First-principles data

formula; space group; system; functional; remark; ΔBE(Mg 2p) vs. defect-free bulk [eV]
cubic MgO; Fm-3m, No. 225; H_i defect, charge -1, atom: Mg with 1 H at 1.76 Å and 6 O at 2.14 to 2.25 Å, 1.8 Å from the defect; HSE06 ΔSCF on r2SCAN geometries; "such values missed their lab check, which had only other elements; the frozen core may make Mg's shifts 10 to 20% too large"; -0.41